Computed values

Co2ZrTiO6 (space group R3) was studied in rigid-ion Morse (force field), where its elastic constant C44 equals 43.44 GPa, its ν_VRH equals 0.311, its vL (polycrystal) equals 6.658 km s⁻¹, its speed of sound (shear waves, polycrystal) equals 3.485 km s⁻¹ and its θD from the mean sound velocity equals 517.6 K.
orthorhombic ordered Ge0.125Si0.875 (space group Amm2) (-1% equibiaxial strain in (100)) was studied in GFN1-xTB (tight binding), where its cell volume per atom equals 22.0 Å3/atom.
Within MACE-MPA-0+D3(BJ) (machine-learned potential), rhombohedral ordered Ga0.5Al1.5O3 (space group R-3) (+1% equibiaxial strain in (0001)) is found to have a cell volume per atom of 9.6 Å3/atom.
orthorhombic lanthanum lutetium oxide (+1.6% equibiaxial strain in (010)) was studied in GGA-PBEsol, where its electron band mass equals 1.96 m₀.
Within GGA-PBEsol, tetragonal tantalum niobium nitride TaNbN (space group P4/nmm) (ε_[110] = +1.6%, uniaxial) is found to have a mean transverse strain ε_trans of -0.417 %.
rhombohedral GaBP2 (space group R3m) was studied in GW (G₀W₀@PBE), where its theoretical band gap equals 1.09 eV.
monoclinic chromium telluride Cr5Te8 (space group C2/m) (+2% equibiaxial strain in (001)) was studied in LDA, where its cell volume per atom equals 22.8 Å3/atom.
orthorhombic Ca2SeSO6 (space group Pmn21) (+1.2% equibiaxial strain in (001)) was studied in PET-OMat-S+D3(BJ) (machine-learned potential), where its strain energy Es equals 0.779 meV atom⁻¹ and its avg. in-plane stress (+ = tension) equals 0.717 GPa.